HfZrO4 [Pc], Sr on Hf's site next to Ta on Hf's site, polar orthorhombic phase, Hf and Zr in alternate (001) planes, charge -2, spin 1/2, about C1 symmetry, nucleus: Zr with 7 O at 2.07 to 2.23 Å, 3.44 Å from the atom with the most spin | r2SCAN on HSE06 geometries (remark: not checked against measurements) | quadrupole coupling eQVzz/h of ⁹¹Zr: -24.2 MHz
baddeleyite (zirconium dioxide), zirconium-site yttrium paired with zirconium-site lanthanum, charge -1, spin 1/2, about C1 symmetry, nucleus: Zr with 7 O at 2.04 to 2.34 Å, 4.02 Å from the atom with the most spin | HSE06 hybrid DFT (remark: this charge is never the stable one) | quadrupole coupling eQVzz/h of ⁹¹Zr: 30.1 MHz | field-gradient asymmetry η: 0.52 | net spin on the atom (in its Voronoi cell): 0.006 electrons | net s spin on the atom (in its PAW sphere): 0.001 electrons | net p spin on the atom (in its PAW sphere): 0.002 electrons | net d spin on the atom (in its PAW sphere): 0.002 electrons